First-principles data

r2SCAN+rVV10 predicts that initially bare Ni(110), after adsorbing 2.9 H per nm² (0.68 nm² cell) (remark: from a provisional projection; its electronic state is in doubt) has an arithmetic mean of the H-Ni ICOHP over added H atoms bonded to 3 Ni of -1.51 eV and a mean ICOBI per H–Ni bond, added H with 3 Ni neighbours of 0.21.